First-principles data

When phosphorus substituting for oxygen in m-hafnium oxide (P relaxed away from the three-coordinate oxygen site, resembling a vacancy–interstitial complex, +5 charge state, 1×10²⁰ defects per cm³, electron–phonon scattering not included, orientationally averaged) is calculated with PBEsol (partly with r2SCAN force constants) + T-matrix and Boltzmann transport (remark: the same calculation in r2SCAN missed its lab check on dopants that give free carriers; the defect's scattering is probably a little low; the host's anharmonic force constants fit less well than usual), the k_L (T = 300 K, boundary scattering length 20 nm) is 3.95 W m-1 K-1, the k_L (T = 300 K, boundary scattering length 100 nm) is 5.59 W m-1 K-1 and the k_L (T = 300 K, boundary scattering length 1000 nm) is 7.61 W m-1 K-1.
We ran r2SCAN + T-matrix and Boltzmann transport on oxygen at a substitutional site in cubic diamond (carbon) (q = +1, 1 unpaired spin, without phonon-carrier scattering) (remark: this method missed its lab check on dopants that give free carriers; leaves out scattering by the defect's spin or reorientation) and found that its lattice thermal conductivity κ_L (300 K, 1e17 defects/cm³) is 2330 W m-1 K-1, its κ_ph (T = 300 K, n_def = 1 × 10¹⁸ cm⁻³) is 2240 W m-1 K-1, its phonon contribution to the thermal conductivity at 300 K with 1 × 10¹⁹ defects per cm³ is 1740 W m-1 K-1, its 300 K lattice thermal conductivity at a defect density of 1E20 cm-3 is 860 W m-1 K-1 and its phononic thermal conductivity at 300 K with 1 × 10²¹ defects per cubic centimetre is 356 W m-1 K-1.
We ran r2SCAN + T-matrix and Boltzmann transport on selenium at a substitutional site in diamond-cubic germanium (defect charge +1, spin moment 1 μ_B, 1×10²⁰ defects per cm³, phonon-electron scattering not included) (remark: this method missed its lab check on dopants that give free carriers; leaves out scattering by the defect's spin or reorientation; sensitive to a small gap between the defect's levels) and found that its k_L (T = 300 K, boundary scattering length 20 nm) is 6.94 W m-1 K-1, its k_L (T = 300 K, boundary scattering length 100 nm) is 13.0 W m-1 K-1 and its k_L (T = 300 K, boundary scattering length 1000 nm) is 21.0 W m-1 K-1.
When Ir on Si's site in diamond cubic Si in Fd-3m (neutral, 1 unpaired electron) is calculated with PBEsol (partly with r2SCAN force constants) + T-matrix and Boltzmann transport (remark: the same calculation in r2SCAN missed its lab check; leaves out scattering by the defect's spin or reorientation; rough, as its electronic state depends on the k-points), the lattice thermal conductivity κ_L (300 K, 1e17 defects/cm³) is 129 W m-1 K-1, the κ_ph (T = 300 K, n_def = 1 × 10¹⁸ cm⁻³) is 117 W m-1 K-1, the phonon contribution to the thermal conductivity at 300 K with 1 × 10¹⁹ defects per cm³ is 85.9 W m-1 K-1 and the 300 K lattice thermal conductivity at a defect density of 1E20 cm-3 is 40.9 W m-1 K-1.
When yttrium substituting for indium in bixbyite indium oxide in Ia-3, cubic (neutral defect on the C2 indium site) is calculated with HSE06 (partly with r2SCAN force constants) + T-matrix and Boltzmann transport (remark: the same calculation in r2SCAN missed its lab check), the lattice thermal conductivity κ_L (300 K, 1e17 defects/cm³) is 12.8 W m-1 K-1, the κ_ph (T = 300 K, n_def = 1 × 10¹⁸ cm⁻³) is 12.8 W m-1 K-1, the phonon contribution to the thermal conductivity at 300 K with 1 × 10¹⁹ defects per cm³ is 12.7 W m-1 K-1, the 300 K lattice thermal conductivity at a defect density of 1E20 cm-3 is 12.6 W m-1 K-1 and the phononic thermal conductivity at 300 K with 1 × 10²¹ defects per cubic centimetre is 11.6 W m-1 K-1.
When erbium substituting for zinc in rhombohedral indium gallium zinc oxide in R3m, rhombohedral (modeled as ordered, 1 x 10^20 defects per cm^3 of charge +1, ignoring phonon scattering by free carriers, mean over all directions) is calculated with HSE06 (partly with r2SCAN force constants) + T-matrix and Boltzmann transport (remark: the same calculation in r2SCAN missed its lab check on dopants that give free carriers; the defect's scattering is probably a little low; the real, disordered material conducts heat much less well), the κ_L (300 K, defect IFC perturbation only) is 22.7 W m-1 K-1.
We ran PBEsol (partly with r2SCAN force constants) + T-matrix and Boltzmann transport on beryllium substituting for aluminum in B3 aluminum antimonide (charge state -1, free-carrier scattering neglected) (remark: the same calculation in r2SCAN missed its lab check on dopants that give free carriers; the defect's scattering is probably a little low) and found that its lattice thermal conductivity κ_L (300 K, 1e17 defects/cm³) is 40.8 W m-1 K-1, its κ_ph (T = 300 K, n_def = 1 × 10¹⁸ cm⁻³) is 40.7 W m-1 K-1, its phonon contribution to the thermal conductivity at 300 K with 1 × 10¹⁹ defects per cm³ is 39.8 W m-1 K-1, its 300 K lattice thermal conductivity at a defect density of 1E20 cm-3 is 34.3 W m-1 K-1 and its phononic thermal conductivity at 300 K with 1 × 10²¹ defects per cubic centimetre is 20.4 W m-1 K-1.
When N on O's site in monoclinic ZrO2 in P21/c (threefold O site, charge -1, no free-carrier scattering, averaged over directions) is calculated with PBEsol (partly with r2SCAN force constants) + T-matrix and Boltzmann transport (remark: the same calculation in r2SCAN missed its lab check on dopants that give free carriers; the defect's scattering is probably a little low; the host's anharmonic force constants fit less well than usual), the lattice thermal conductivity κ_L (300 K, 1e17 defects/cm³) is 10.7 W m-1 K-1, the κ_ph (T = 300 K, n_def = 1 × 10¹⁸ cm⁻³) is 10.7 W m-1 K-1, the phonon contribution to the thermal conductivity at 300 K with 1 × 10¹⁹ defects per cm³ is 10.7 W m-1 K-1, the 300 K lattice thermal conductivity at a defect density of 1E20 cm-3 is 10.5 W m-1 K-1 and the phononic thermal conductivity at 300 K with 1 × 10²¹ defects per cubic centimetre is 9.10 W m-1 K-1.
We ran PBEsol (partly with r2SCAN force constants) + T-matrix and Boltzmann transport on platinum substituting for silicon in 4H-silicon carbide (polytype 4H, site Si_h, q = +2, N_def = 1E20 cm^-3, carrier scattering excluded, direction-averaged) (remark: the same calculation in r2SCAN missed its lab check on dopants that give free carriers; the defect's scattering is probably a little low; from a small supercell, whose images affect the defect strongly) and found that its κ_L (300 K, defect IFC perturbation only) is 281 W m-1 K-1.
When hafnium substituting for tin in rutile tin dioxide in P42/mnm, tetragonal (N_defect = 1E+20 cm-3, zero defect charge) is calculated with HSE06 (partly with r2SCAN force constants) + T-matrix and Boltzmann transport (remark: the same calculation in r2SCAN missed its lab check), the κ_L (⊥ c, 300 K) is 33.8 W m-1 K-1 and the lattice contribution to the thermal conductivity in the c direction at 300 K is 50.0 W m-1 K-1.
We ran HSE06 (partly with r2SCAN force constants) + T-matrix and Boltzmann transport on fluorine substituting for nitrogen in wurtzite gallium nitride in P63mc, hexagonal (q = +2, n_def = 1 × 10²⁰ cm⁻³, no scattering by free carriers) (remark: the same calculation in r2SCAN missed its lab check on dopants that give free carriers; the defect's scattering is probably a little low) and found that its κ_L (⊥ c, 300 K) is 122 W m-1 K-1 and its lattice contribution to the thermal conductivity in the c direction at 300 K is 111 W m-1 K-1.
We ran PBEsol (partly with r2SCAN force constants) + T-matrix and Boltzmann transport on scandium substituting for zinc in wurtzite zinc oxide (q = +1, without phonon-carrier scattering, orientational average) (remark: the same calculation in r2SCAN missed its lab check on dopants that give free carriers; the defect's scattering is probably a little low) and found that its lattice thermal conductivity κ_L (300 K, 1e17 defects/cm³) is 46.4 W m-1 K-1, its κ_ph (T = 300 K, n_def = 1 × 10¹⁸ cm⁻³) is 46.3 W m-1 K-1, its phonon contribution to the thermal conductivity at 300 K with 1 × 10¹⁹ defects per cm³ is 45.6 W m-1 K-1, its 300 K lattice thermal conductivity at a defect density of 1E20 cm-3 is 40.6 W m-1 K-1 and its phononic thermal conductivity at 300 K with 1 × 10²¹ defects per cubic centimetre is 24.7 W m-1 K-1.
When fluorine substituting for oxygen in α-alumina in R-3c, rhombohedral (q = +1, defect density 1×10²⁰ cm⁻³, without phonon-carrier scattering, orientational average) is calculated with r2SCAN + T-matrix and Boltzmann transport (remark: this method missed its lab check on dopants that give free carriers; the defect's scattering is probably a little low), the k_L (T = 300 K, boundary scattering length 20 nm) is 12.4 W m-1 K-1, the k_L (T = 300 K, boundary scattering length 100 nm) is 20.9 W m-1 K-1 and the k_L (T = 300 K, boundary scattering length 1000 nm) is 31.1 W m-1 K-1.
When Ti on Al's site in zinc-blende AlP in F-43m (charge +1, no free-carrier scattering, 1e20 defects/cm³) is calculated with HSE06 (partly with r2SCAN force constants) + T-matrix and Boltzmann transport (remark: the same calculation in r2SCAN missed its lab check on dopants that give free carriers; the defect's scattering is probably a little low), the κ_L (300 K, defect IFC perturbation only) is 68.0 W m-1 K-1.
We ran r2SCAN + T-matrix and Boltzmann transport on Sc on Ga's site in beta-Ga2O3 in C2/m (octahedral Ga site, neutral, 1e20 defects/cm³, averaged over directions) (remark: this method missed its lab check) and found that its k_L (T = 300 K, boundary scattering length 20 nm) is 6.00 W m-1 K-1, its k_L (T = 300 K, boundary scattering length 100 nm) is 9.89 W m-1 K-1 and its k_L (T = 300 K, boundary scattering length 1000 nm) is 15.0 W m-1 K-1.
We ran HSE06 (partly with r2SCAN force constants) + T-matrix and Boltzmann transport on selenium substituting for arsenic in cubic boron arsenide in F-43m, cubic (q = +1, n_def = 1 × 10²⁰ cm⁻³, no scattering by free carriers) (remark: the same calculation in r2SCAN missed its lab check on dopants that give free carriers) and found that its k_L (T = 300 K, boundary scattering length 20 nm) is 24.6 W m-1 K-1, its k_L (T = 300 K, boundary scattering length 100 nm) is 103 W m-1 K-1 and its k_L (T = 300 K, boundary scattering length 1000 nm) is 452 W m-1 K-1.